## a-Si₅₂C₂₆N₂₂ (2.843 g/cc)
r²SCAN+rVV10 results
remark: a learned potential made the glass
E-modulus: 263 GPa
bond length averaged over all bonds: 1.908 Å
formation energy per atom: -0.281 eV/atom
pressure (p): -7.0 GPa